DFT results

formula; case; functional; remark; result
cyclo[C(CH2CH3)CH2CH2CH2CH]* → cyclo[C(CH2CH3)CH2CH2CHCH]* + H* on Rh(111); -; optB88-vdW//rev-vdW-DF2; the same calculation in rev-vdW-DF2 missed its lab check; "activation energy from the adsorbed reactant 0.43 eV; transition-state energy relative to the gas-phase reactant -0.99 eV"
gaseous SiH2=NH; name: silanimine; ωB97M-V//ωB97X-D3(BJ); -; E(cation//cation) − E(cation//neutral) -0.73 eV
hydrogen ion (proton) bound to O at the 180° ferroelectric domain wall on (100) in polar orthorhombic (Pca2₁) Hf0.5Zr0.5O2; with the tetragonal pattern kept and the polar layers in register, cations ordered in planes that alternate along c, charge +1, defect at (0.25, 0.75, 0.25) of the non-polar parent's cell, 3-fold O site, one defect per 51 Å² of wall; LDA on r2SCAN+rVV10 geometries; "not checked against measurements; uncorrected for its images' field, which can attract the wall"; defect energy offset between the two domains, magnitude 0.017 eV
vacuum-separated ZrO2 (001) slab containing 6 cation planes and constructed from the non-centrosymmetric orthorhombic structure (space group Pca2_1); polar axis c, with 2 NH3 taken up on each face per 27 Å² cell, faces named by its polarization as cut; PBEsol on r2SCAN+rVV10 geometries; "not checked against measurements; the film left that phase as it relaxed, and what it became depends on the search"; "slab energy in excess of the bulk crystal and free NH3 at 0 K, divided by the total area of both surfaces 0.405 J/m²; energy measured from the monoclinic (P21/c) bulk and a reservoir of free NH3 at 0 K 164.7 meV per cation"